{"formula": "Ni(CH3CH(CH2)NC(CH3)NCH(CH3)CH3)(iPr-amd) adsorbed on Al/Ni-terminated NiAl(110)", "case": "iPr-amd: N,N'-diisopropylacetamidinate", "xc": "rev-vdW-DF2", "adsorbate net charge from Bader charge analysis [e]": -2.32, "ΔΦ upon adsorption (1 adsorbate per 1.64 nm²) [eV]": -1.62, "top harmonic vibrational frequency of the adsorbed species [cm⁻¹]": 3096}
{"formula": "elementary step CH3N* → CH2N* + H* on the Al-terminated (110) surface of γ-TiAl", "xc": "rev-vdW-DF2", "C-H bond length in the transition state (breaking bond) [angstrom]": 1.57, "rigid-slab imaginary frequency at the first-order saddle point, given as a positive number [cm⁻¹]": 952, "net Bader charge on the adsorbate in the activated complex [e]": -2.04, "ZPE correction to E_a,fwd [eV]": -0.11}
{"formula": "gaseous BMe(NH2)2", "case": "name: diamino(methyl)borane", "xc": "binary-encounter-Bethe (BEB) theory on Hartree-Fock orbitals with an ωB97M-V threshold", "remark": "not checked against measurements", "σ_max (total electron-impact ionization) [Å²]": 9.87, "electron ionization (EI) cross-section peak energy [eV]": 77}
{"formula": "gas-phase dissociation AlCl(SMe)⁺ → AlCl + SMe⁺", "xc": "ωB97M-V//ωB97X-D3(BJ)", "remark": "not checked against measurements", "0 K dissociation energy [eV]": 3.66}